DFT results

crystal & space group & case & functional & N↑ − N↓ summed over all O atoms [electrons] & N↑ − N↓ summed over all Se atoms [electrons] & N↑ − N↓ summed over all Zr atoms [electrons] \\
\hline
monoclinic zirconium dioxide & No. 14 & selenium replacing oxygen (Se$_{\mathrm{O}}$), q = -1, S = 1/2, 3-fold coordinated O site with a mean Zr–O distance of 2.09 Å, approximate C1 symmetry & r²SCAN on HSE06 geometries & 0.28 & 0.01 & 0.72 \\